First-principles data

YAu2Si2 in I4/mmm, In substituting for Si, 1 in 10 by r2SCAN => energy of substitution 0.47 eV